First-principles data

orthorhombic H3 Ir1 Sc1 (space group Cmcm) | r2SCAN | E_f -0.65 eV per atom
orthorhombic Ag1 Ga1 In1 Sn1 (space group Pmm2) | r2SCAN | E_f 0.06 eV per atom
monoclinic Gd1 Mn1 O6 Te1 (space group C2/c) | r2SCAN+U | E_f -2.25 eV per atom
tetragonal Pd (palladium) (space group I4/mmm) | r2SCAN | E_f 0.05 eV per atom
C18H6Ag2N14 (space group P21/c) | r2SCAN+rVV10 | E_f 0.32 eV per atom
CuZr5S10 (space group P1) | r2SCAN | E_f -1.67 eV per atom
YHg (space group Pm-3m) | r2SCAN | E_f -0.59 eV per atom
rhombohedral RbBrO3 (rubidium bromate) (space group R3m) | r2SCAN | E_f -0.68 eV per atom [experiment: formation enthalpy = -364 kJ/mol (hexagonal, 298 K)]
tetragonal As1 Ti3 (space group I-4) | r2SCAN | E_f -0.74 eV per atom
hexagonal Ag1 Rb1 S1 (space group P63/mmc) | r2SCAN+rVV10 | E_f -0.78 eV per atom
Pd6Pt2Al (space group P42/mnm) | r2SCAN | E_f -0.32 eV per atom
cubic Ir1 Ni1 Ti1 Zn1 (space group F-43m) | r2SCAN | E_f -0.59 eV per atom